{"formula": "RbClF4", "sg": "C2/c", "xc": "r2SCAN", "mean atomic volume [Å3/atom]": 17.7}
{"formula": "Fr2LiCeBr6", "sg": "Fm-3m", "xc": "r2SCAN+U", "NN Li–Br separation [Å]": 2.76, "NN Ce–Br separation [Å]": 2.90, "NN Fr–Br separation [Å]": 4.01}
{"formula": "Cr2Ti2O7", "sg": "C2/m", "xc": "r2SCAN+U shifted to the HSE06 gap", "photon energy at which the direct absorption coefficient reaches 1 μm⁻¹ [eV]": 4.08, "theoretical onset energy in excess of the band gap Eg [eV]": 0.27, "photon energy at which the direct absorption coefficient reaches 10 μm⁻¹ [eV]": 4.28, "α_dir(589 nm) [per μm]": 0.00, "maximum theoretical PV efficiency for a 0.5-micrometer-thick absorber (direct absorption only) [%]": 0.0}
{"formula": "HfZrNiSi2", "sg": "C2/m", "xc": "r2SCAN", "formation enthalpy [eV per atom]": -0.93}
{"formula": "pentanickel tetraphosphide", "sg": "P63mc", "xc": "r2SCAN", "remark": "metallic, and in good metals electrons carry most of the heat", "K/G": 2.15, "speed of longitudinal sound waves [km/s]": 6.83, "sound velocity vT (shear mode) [km/s]": 3.66, "mean sound speed [km/s]": 4.09, "characteristic Debye temperature Θ [K]": 533, "minimum phonon thermal conductivity [W/(m K)]": 1.5}
{"formula": "ScPu2Br6", "sg": "C2/m", "xc": "r2SCAN+rVV10", "Sc 3d orbital occupancy per atom": 1.6, "Sc 3d-band center vs. VBM (occupied states) [eV]": -3.35, "Pu 6d orbital occupancy per atom": 1.8, "Pu 5f orbital occupancy per atom": 5.6, "Pu 5f-band center vs. VBM (occupied states) [eV]": -0.93, "Br 4p orbital occupancy per atom": 5.2}
{"formula": "MgCrNi6", "sg": "P4/mmm", "xc": "r2SCAN", "formation enthalpy [eV per atom]": -0.01}
{"formula": "C10H8N2O4S", "sg": "P-1", "xc": "r2SCAN+rVV10", "electron eff. mass (22° off the (100) normal) [mₑ]": 4.6, "me* at 19° from b [mₑ]": 15, "me* at 6° from the ab-plane normal [mₑ]": 22}
{"formula": "Co2Ni9Ga", "sg": "P4/mmm", "xc": "r2SCAN", "ε2 at 3 eV excluding the intraband (Drude) term": 12, "ε2 at 5 eV excluding the intraband (Drude) term": 4.5}
{"formula": "Bi2ZnSe4", "sg": "C2/m", "xc": "r2SCAN+rVV10", "elastic modulus c46 [GPa]": -3.9}
{"formula": "Sc2Zr3In3", "sg": "Pmmm", "xc": "r2SCAN", "bulk modulus [GPa]": 84}
{"formula": "HfFe4B4", "sg": "P42/nmc", "xc": "r2SCAN", "magnetic moment [μ_B/atom]": 0.00}
{"formula": "Cs3Na3PbBr8", "sg": "R-3m", "xc": "r2SCAN+rVV10", "hole eff. mass (ab plane) [mₑ]": 2.1, "mh* along c [mₑ]": 15}
{"formula": "CoC4O4·4H2O", "sg": "C2/c", "xc": "r2SCAN+U+rVV10 shifted to the HSE06 gap", "static refractive index n(0)": 1.74, "ε∞": 3.03, "589 nm refractive index": 1.80, "birefringence in the long-wavelength limit": 0.364, "refractive-index anisotropy at 589 nm": 0.432, "Abbe number": 16}
{"formula": "NiU2O6", "sg": "P321", "xc": "r2SCAN+U", "avg. Bader vol. (Ni) [Å3]": 8.8, "avg. Bader vol. (U) [Å3]": 15.4, "avg. Bader vol. (O) [Å3]": 13.3}
{"formula": "ordered YCuGe0.5Si0.5", "sg": "P-6m2", "xc": "r2SCAN", "EFG Vzz (Y) [×10²¹ V/m²]": -1.24, "EFG asymmetry parameter η at the Y site": 0.00, "EFG Vzz (Ge) [×10²¹ V/m²]": 1.22, "EFG asymmetry parameter η at the Ge site": 0.00, "abs(CQ) for Ge [MHz]": 5.76, "position of the highest-frequency peak in the germanium NQR spectrum [MHz]": 0.961}